## c-boron nitride
PET-OMAD-S (machine-learned potential) results
remark: doubtful: it includes the strain energy of another functional's geometry
E_form: -1.39 eV per atom
expt.: formation enthalpy -266.1 kJ/mol (cubic (c-BN), 298 K)

## InMnO3 in P63/mmc, -2.4% biaxial strain in the (0001) plane
PET-OMat-S (machine-learned potential) results
remark: not the ground state
energy relative to the unstrained structure: 12.59 meV/atom
average in-plane stress (tensile positive): -7.234 GPa

## half-Heusler TaFeSb, +1% biaxial strain in the (001) plane, other dimensions held
DFT-LDA results
orientationally averaged effective hole mass (harmonic average): 0.964 mₑ

## Mo2Re2S7Se in P3m1, +4.5% biaxial strain in the (0001) plane, other dimensions held
PBE+D3(BJ) results
average nearest-neighbor distance ⟨dNN⟩: 2.425 Å
shortest center-to-vertex distance in the Se coordination polyhedron: 2.557 Å
largest Se–ligand distance in the first coordination shell: 2.557 Å

## HZO (HfZrO4) in P-4m2, +1% biaxial strain in the (001) plane
GGA-PBEsol results
energy relative to the unstrained structure: 3.703 meV/atom
average in-plane stress (tensile positive): 5.738 GPa

## InGaS2 in P-3m1
PET-OMAD-S+D3(BJ) (machine-learned potential) results
K0: 39 GPa

## AgBaLaTeO6 in F-43m
r2SCAN+D4 results
atomic volume: 14.5 Å³ per atom

## Co4AlSi4 in P4/mmm
GGA-PBE results
E_form: -0.24 eV per atom

## CuMnO2 in P4/mmm, at 1.5 GPa
GGA-PBE results
(V − V0)/V0: -1.639 %

## Mo6PtAl in P-4m2
SevenNet-0 (machine-learned potential) results
E_form: -0.26 eV per atom

## Ge2Si in P3m1, +0.75% uniaxial strain along [11-20]
Tersoff (force field) results
energy relative to the unstrained structure: 0.550 meV/atom
uniaxial stress (tension positive): 1.083 GPa

## Mn3Co2Ni7 in P2/m
MACE-MPA-0 (machine-learned potential) results
atomic volume: 11.4 Å³ per atom

## Sr2NbZrO6 in P4/mmm
r²SCAN results
electronic density of states near the Fermi level (within about 0.2 eV): 0.222 states/eV per atom

## WMoO2S2 in P-6m2, at 4 GPa
vdW-DF2 results
computed VBM–CBM gap: 0.00 eV

## Sr2Ti2Sb2OF2 in I4/mmm, +1.5% biaxial strain in the (001) plane, other dimensions held
rev-vdW-DF2+U results
electronic density of states near the Fermi level (within about 0.2 eV): 0.394 states/eV per atom

## hafnium germanate (HfGeO4) in P-421m
HSEsol results
computed VBM–CBM gap: 4.28 eV

## titania(B)
r²SCAN results
E_form: -3.37 eV per atom
expt.: TiO2 (phase not stated): formation enthalpy -944.7 kJ/mol (298 K)

## Cs2La2Sb2O in Imm2
GGA-PBE results
atomic volume: 35.9 Å³ per atom

## IrCu3Al8 in C222, +3% biaxial strain in the (001) plane
r²SCAN results
electronic density of states near the Fermi level (within about 0.4 eV): 0.392 states/eV per atom
average in-plane stress (tensile positive): 5.146 GPa

## MgCd2S3 in P63mc, -2% biaxial strain in the (10-10) plane
PET-MAD-S 1.6 (machine-learned potential) results
energy relative to the unstrained structure: 4.511 meV/atom
average in-plane stress (tensile positive): -1.488 GPa

## Co2AgPd in P2/m, spins ferromagnetic
GGA-PBEsol results
electronic density of states near the Fermi level (within about 0.4 eV): 1.212 states/eV per atom
spin polarization near EF: -74.29 %
maximum atom-resolved spin moment: 1.811 μ_B

## AlB2-type magnesium diboride in P6/mmm, +3% uniaxial strain along [1-100]
PET-OMAD-S (machine-learned potential) results
remark: without LO-TO splitting
highest phonon wavenumber at q = 0 (without LO–TO splitting): 740 1/cm

## Cd4SSe2Te in Pmm2
GGA-PBEsol results
largest Se–ligand distance in the first coordination shell: 2.646 Å

## ZrNbCSi in R3m
PET-OMat-S (machine-learned potential) results
remark: without LO-TO splitting
highest phonon wavenumber at q = 0 (without LO–TO splitting): 593 1/cm

## CdSnS2 in P-6m2
optB88-vdW results
atomic volume: 31.2 Å³ per atom

## KSrHfBiO6 in F-43m, +0.75% biaxial strain in the (001) plane
vdW-DF-cx results
computed lowest direct band-gap energy E_dir: 0.900 eV

## Hf3NbN4 in P4/mmm
MACE-MPA-0 (machine-learned potential) results
atomic volume: 11.5 Å³ per atom

## 1T-platinum diselenide, -3% biaxial strain in the (0001) plane, other dimensions held
PBE+D3(BJ) results
lowest Γ-point phonon frequency excluding acoustic modes (imaginary reported as negative): 165.8 1/cm

## NiAl2 in C2/m, -1.5% biaxial strain in the (001) plane
GGA-PBEsol results
largest Ni–ligand distance in the first coordination shell: 2.815 Å
perpendicular strain ε⊥ along the (001) normal: 1.334 %

## ZrTiPd2Si4 in Pm, -2% biaxial strain in the (100) plane
r²SCAN results
electronic density of states near the Fermi level (within about 0.2 eV): 0.281 states/eV per atom
energy relative to the unstrained structure: 6.810 meV/atom
average in-plane stress (tensile positive): -3.492 GPa

## GeSi3C4 in Pmm2, -3% biaxial strain in the (001) plane, other dimensions held
GFN1-xTB (tight binding) results
electronic density of states near the Fermi level (within about 0.2 eV): 0.352 states/eV per atom
energy relative to the unstrained structure: 22.58 meV/atom
average in-plane stress (tensile positive): -5.428 GPa

## CoMgAl4O8 in F-43m
GGA-PBEsol results
atomic volume: 9.5 Å³ per atom